Computed values

Ti8C5 (R-3m), r2SCAN structure / LAK + Boltzmann transport with a constant mean free path (remark: not checked against measurements) / transverse orbital magnetoresistance ratio averaged over three axes for field times mean free path of 100 T nm 4.7 % / transverse orbital magnetoresistance ratio averaged over three axes for field times mean free path of 1000 T nm 100 % / ordinary (orbital) longitudinal magnetoresistance averaged over three axes at a field–mean-free-path product of 100 T nm 2.3 % / ordinary (orbital) longitudinal magnetoresistance averaged over three axes at a field–mean-free-path product of 1000 T nm 41 %
HfO2 in the polar orthorhombic Pca2_1 structure with Gd replacing 6.25% and Sc replacing 6.25% of the cations, charge-balanced by vacancies on 3.12% of the O sites, stress-free, one quasi-random Hf28Gd2Sc2O62 cell / DFT-LDA (remark: not checked against measurements) / a-axis length 5.186 Å / b-axis length 4.994 Å / c-axis length 5.043 Å
Si(100)-(2×1) fully terminated by H–Si–Si–NH2 dimers, all oriented the same way along the row, reaction N-H* + BCl3 → N-BCl2* + HCl (first ligand exchange), 1.18 nm² cell / r2SCAN+rVV10 (remark: its k-points omit Γ, so the gap may be too wide) / highest occupied level of the slab relative to the vacuum level before the reaction -4.53 eV / slab LUMO energy relative to vacuum before the reaction step -3.02 eV / position of the slab's highest filled level on the vacuum scale following the reaction and release of any volatile product -4.83 eV / lowest unoccupied orbital energy of the slab on the vacuum scale after the step, once any gaseous product has left -3.27 eV
a-InGaZnO4 at a low density of 5.24 g/cm³, O atom (bonded to 1 In, 1 Ga and 1 Zn; 2.68 Å from the defect) at an O vacancy holding two H (charge 0; as two H on metals; the missing O was bonded to 2 Ga and 2 Zn; nearest metals Ga at 1.8 Å, Zn at 2.1 Å, Ga at 2.7 Å, Zn at 2.7 Å and Zn at 3.6 Å) / HSE06 on r2SCAN geometries (remark: such values missed their lab check; a learned potential made the glass; includes a lasting rearrangement of the glass) / ¹⁷O quadrupole coupling C_Q (eQV_zz/h) 5.58 MHz